DFT results

reduced-density amorphous InGaZnO4 (ρ = 4.75 g cm⁻³), O atom (of those within 4 Å) whose 1s level changes most at interstitial H (charge -1) | r2SCAN (remark: such values missed their lab check; a learned potential made the glass; some sites aren't minima in HSE06; some sites include a lasting rearrangement of the glass; most sites probably have a lower form) | size of the quadrupole coupling C_Q of ¹⁷O (mean over the 3 sites where it's bonded to 2 In and 2 Ga) 2.82 MHz | size of the quadrupole coupling C_Q of ¹⁷O (mean over the 3 sites where it's bonded to 2 In, 1 Ga and 1 Zn) 3.10 MHz | size of the quadrupole coupling C_Q of ¹⁷O (mean over the 4 sites where it's bonded to 2 In and 1 Zn) 4.35 MHz | size of the quadrupole coupling C_Q of ¹⁷O (mean over the 7 sites where it's bonded to 1 In, 1 Ga and 1 Zn) 4.48 MHz
a-InGaZnO (In:Ga:Zn = 1:1:4), hydroxyl's O at interstitial H (charge +1) | HSE06 on r²SCAN geometries (remark: such values missed their lab check; a learned potential made the glass; some sites include a lasting rearrangement of the glass) | size of the quadrupole coupling C_Q of ¹⁷O (mean over the 3 sites where it's bonded to 3 Zn) 4.99 MHz